Simulation summary

triclinic NbTe2Br2 in P-1, triclinic by r2SCAN+D3(BJ) → lowest optical phonon at the zone centre (negative if imaginary) 57.10 cm⁻¹
monoclinic MnAuO2 in C2/m, monoclinic, using the AgMnO2 cell parameters by HSE06 hybrid DFT → lowest optical phonon at the zone centre (negative if imaginary) 102.4 cm⁻¹
monoclinic Pd4Y3LaO10 in Pm, monoclinic, ε_biax = +2.4% in the (001) plane, all other strains zero by DFT (PBEsol) → lowest optical phonon at the zone centre (negative if imaginary) 85.13 cm⁻¹
tetragonal Cu2V3 in I4/mmm, tetragonal by DFT (PBEsol) → lowest optical phonon at the zone centre (negative if imaginary) 152.0 cm⁻¹, resistivity from phonons at 300 K (in the basal plane) 25.30 μΩ cm, resistivity from phonons at 300 K (along c) 50.12 μΩ cm, electron-phonon coupling constant λ 0.460, electrons' mean free path at 300 K 3.666 nm
monoclinic ordered Hf0.75Ti0.25Se2 in C2/m, monoclinic by PET-OMAD-S (machine-learned potential) → lowest optical phonon at the zone centre (negative if imaginary) 41.79 cm⁻¹
tetragonal ordered Sn0.3Si0.7 in I-4m2, tetragonal, [110] axis strained by +3%, remaining dimensions unchanged by SevenNet-l3i5 (machine-learned potential) → lowest optical phonon at the zone centre (negative if imaginary) 45.18 cm⁻¹
KNbO3 in Amm2, +2.25% shear strain between [001] and [100] by r2SCAN+D3(BJ)-ATM → lowest optical phonon at the zone centre (negative if imaginary) 141.0 cm⁻¹, mean electronic relative permittivity 4.906, long-wavelength refractive index (mean over directions) 2.215; vs measured: unstrained KNbO3 (Amm2): electronic permittivity = 4.5 (single crystal, at 1060 nm, square of refractive index at 1.06 um), refractive index = 2.3
orthorhombic Pb3O4 in Pbam, orthorhombic, under biaxial strain of -1.5% in the (100) plane by r2SCAN meta-GGA → lowest optical phonon at the zone centre (negative if imaginary) 31.46 cm⁻¹, mean electronic relative permittivity 5.947, long-wavelength refractive index (mean over directions) 2.439; vs measured: unstrained Pb3O4 (phase not stated): refractive index = 2.42 (powder, at 589 nm, pigment)
cubic GaCuPdHf in F-43m, cubic by vdW-DF2 → lowest optical phonon at the zone centre (negative if imaginary) 106.7 cm⁻¹
orthorhombic SnCd2O4 by r2SCAN meta-GGA → lowest optical phonon at the zone centre (negative if imaginary) 76.91 cm⁻¹
CaBePH in P3m1 by PET-OMAD-S (machine-learned potential) → lowest optical phonon at the zone centre (negative if imaginary) 220.1 cm⁻¹
monoclinic ordered SnS0.2Te0.8 in C2/m, monoclinic by SevenNet-l3i5 (machine-learned potential) → lowest optical phonon at the zone centre (negative if imaginary) -53.59 cm⁻¹
Hf3N4 in C2/m, -2.25% biaxial strain in the (001) plane by r2SCAN meta-GGA → lowest optical phonon at the zone centre (negative if imaginary) 102.5 cm⁻¹
hexagonal Hf2S in P63/mmc, hexagonal, +1.2% [11-20] uniaxial strain by HSE06 hybrid DFT → lowest optical phonon at the zone centre (negative if imaginary) 80.92 cm⁻¹
Sn2SiGe2 in R3m, at 2 GPa by PET-OMat-S (machine-learned potential) → lowest optical phonon at the zone centre (negative if imaginary) 26.53 cm⁻¹
rhombohedral CuCo3Ca2 in R-3m, rhombohedral by MACE-MPA-0 (machine-learned potential) → lowest optical phonon at the zone centre (negative if imaginary) 74.51 cm⁻¹